Simulation summary

In the lab, ZnSiO3 (R-3) shows a bulk modulus of 216 GPa (ilmenite, static compression XRD). With rigid-ion Morse (force field), we obtain for ilmenite-type ZnSiO₃ a bulk modulus of 199 GPa.

With MACE-MPA-0+D3(BJ) (machine-learned potential), we obtain for triclinic Be₂GeSiAsP₃ (P1) a bulk modulus of 96 GPa.